First-principles data

formula & method & remark & calculated insulator gap [eV] \\
\hline
interface between Al0.6Y0.4O1.5 and GaN & dielectric-dependent PBE0 & a learned potential made the glass & 6.63 \\
interface between Zn0.8Si0.2O1.2 and GaN & dielectric-dependent PBE0 & a learned potential made the glass & 4.40 \\
interface between Nd0.8Sc0.2O1.09N0.27 and GaN & dielectric-dependent PBE0 & a learned potential made the glass; 4f levels left out & 3.39 \\
interface between Hf0.8Ga0.2O1.9 and GaN & dielectric-dependent PBE0 & a learned potential made the glass & 5.72 \\